{"compound": "NaZr2BiTe2", "space_group": "R-3m, #166", "system": "at 4.5 GPa", "method": "r2SCAN meta-GGA", "change in volume [%]": -7.519}
{"compound": "F", "space_group": "R-3m", "system": "at 3 GPa", "method": "r2SCAN+D3(BJ)", "remark": "doubtful", "change in volume [%]": -18.50}
{"compound": "CuGaI4", "space_group": "I-4, #82", "system": "at 1 GPa", "method": "HSE06 hybrid DFT", "change in volume [%]": -11.16}
{"compound": "LaInO3", "space_group": "P6_3/mmc, #194", "system": "at 16 GPa", "method": "r2SCAN meta-GGA", "change in volume [%]": -8.876}
{"compound": "SnGeSi4", "space_group": "P3m1, #156", "system": "at 8 GPa", "method": "r2SCAN meta-GGA", "change in volume [%]": -8.056}
{"compound": "Ga4AlBN6", "space_group": "R3, #146", "system": "at 4 GPa", "method": "HSE06 hybrid DFT", "change in volume [%]": -1.741}
{"compound": "scheelite-type ZrGeO4", "system": "at 15 GPa", "method": "DFT (PBEsol)", "change in volume [%]": -5.748}
{"compound": "Mo3Co3Al2", "space_group": "R32, #155", "system": "at 4 GPa", "method": "r2SCAN meta-GGA", "change in volume [%]": -1.766}